DFT results

Ag1 In1 Na2 Se2 (#187) | GGA-PBEsol | enthalpy of formation: -0.44 eV atom⁻¹
As2 In1 N2 Sb3 (#156) | LDA (remark: doubtful: it relaxed to a cell whose proportions differ from the given one's by over 8%) | enthalpy of formation: 0.37 eV atom⁻¹
Ga1 Ge1 Pt1 (#216) | HSE | enthalpy of formation: -0.57 eV atom⁻¹
CsAlH4 (F-43m) | r²SCAN | enthalpy of formation: -0.27 eV atom⁻¹; vs experiment: CsAlH4 (phase not stated): formation enthalpy -165 kJ/mol (298 K)
Ga2 Ru1 V5 (#115) | GGA-PBEsol | enthalpy of formation: -0.34 eV atom⁻¹
Al1 B3 P2 Sb2 (#35) | GGA-PBEsol | enthalpy of formation: 0.20 eV atom⁻¹
Mg3Sc4Rh (P4/mmm) | GGA-PBEsol | enthalpy of formation: -0.26 eV atom⁻¹
anti-CdI2-type Ti<sub>2</sub>O | LDA | enthalpy of formation: -2.11 eV atom⁻¹
TaNbCr4 (F-43m) | LDA | enthalpy of formation: -0.07 eV atom⁻¹
ordered Mg<sub>0.75</sub>Cd<sub>0.25</sub>O (#12) | LDA (remark: doubtful: it includes the strain energy of another functional's geometry) | enthalpy of formation: -2.60 eV atom⁻¹
In2 Rb1 Se2 Tl1 (#2) | GGA-PBEsol | enthalpy of formation: -0.55 eV atom⁻¹
Br2 Cd1 Cl2 Cs2 (#139) | r2SCAN-L | enthalpy of formation: -1.80 eV atom⁻¹
Ru1 Sc1 Zn2 (#139) | HSE (remark: doubtful: it includes the strain energy of another functional's geometry) | enthalpy of formation: -0.47 eV atom⁻¹
CaS2 (Immm) | r2SCAN+D3(BJ) | enthalpy of formation: -1.59 eV atom⁻¹
Ga2 O1 Ti6 (#225) | MACE-MPA-0 (machine-learned potential) | enthalpy of formation: -0.91 eV atom⁻¹
Be1 S2 Zn1 (#122) | GGA-PBEsol | enthalpy of formation: -0.95 eV atom⁻¹